{"compound": "tetragonal Tl4GeBi2S", "space_group": "No. 121", "method": "r²SCAN+D3(BJ)-ATM", "E_f [eV atom⁻¹]": 0.15}
{"compound": "triclinic AgMnAlTe3", "space_group": "No. 1", "method": "r2SCAN", "remark": "doubtful", "electron effective mass [m₀]": 0.28}